DFT results

a-SiO2 (4.1 OH/nm²), MoCl5 adsorbed on a full inhibitor layer of CF3COOH (bound by CF3COOH + OH* → C2O2F3* + H2O; 3.4 per nm²), 1.45 nm² cell by r2SCAN+rVV10 (remark: not checked against measurements; one patch of a glass that a learned potential made; the slab has a lower form) → molecular E_ads, negative for exothermic adsorption -0.68 eV
amorphous Si3N4 film surface with NH2 and NH site densities of 4.3 and 4.3 nm⁻², respectively, HfCl4 adsorbed on a full inhibitor layer of 1,2-ethanedithiol (bound by ethanedithiol + NH2* → C2H5S2* + NH3; 3.4 per nm²), less one molecule per cell,, 1.16 nm² cell by r2SCAN+rVV10 (remark: not checked against measurements; one patch of a glass that a learned potential made; the reference layer relaxed to a lower form; the slab has a lower form) → molecular E_ads, negative for exothermic adsorption -1.23 eV
pristine Ru(0001), H2O adsorbed on a full inhibitor layer of hexanethiol (bound by HexSH → C6H13S* + ½ H2; 5.7 per nm²), 1.57 nm² cell by optB88-vdW//r2SCAN+rVV10 (remark: r2SCAN+rVV10 missed its lab check on layers' densities and losses) → molecular E_ads, negative for exothermic adsorption -0.25 eV
amorphous HfO2 with 6.7 OH per nm², trichloro(propyl)silane adsorbed, 1.19 nm² cell by HSE06-D3(BJ)//r2SCAN+rVV10 (remark: not checked against measurements; includes a rearrangement of the surface; one patch of a glass that a learned potential made) → molecular E_ads, negative for exothermic adsorption -1.16 eV
bare TiN(100), MoO2Cl2 adsorbed on a full inhibitor layer of pyrrole (bound by pyrrole → C4H4N* + ½ H2; 3.9 per nm²), 1.78 nm² cell by optB88-vdW//r2SCAN+rVV10 (remark: not checked against measurements; the inhibitors move aside, over an unknown barrier) → molecular E_ads, negative for exothermic adsorption -1.97 eV
pristine W(110), butanoic acid adsorbed, 1.13 nm² cell by rev-vdW-DF2//r2SCAN+rVV10 (remark: this method missed its lab check on desorption; the adsorbed molecule has a nearly broken bond) → molecular E_ads, negative for exothermic adsorption -1.94 eV
bare Mo(110), bis(diethylamino)silane adsorbed on a full inhibitor layer of aniline (bound by aniline → C6H6N* + ½ H2; 2.6 per nm²), less one molecule per cell,, 1.54 nm² cell by r2SCAN+rVV10 (remark: not checked against measurements) → molecular E_ads, negative for exothermic adsorption -3.00 eV
amorphous Al2O3 with 7.2 OH per nm², tetrakis(dimethylamido)hafnium adsorbed on a full inhibitor layer of aniline (bound by aniline + OH* → C6H6N* + H2O; 4.5 per nm²), 1.11 nm² cell by rev-vdW-DF2//r2SCAN+rVV10 (remark: not checked against measurements; one patch of a glass that a learned potential made; the slab has a lower form) → molecular E_ads, negative for exothermic adsorption -0.62 eV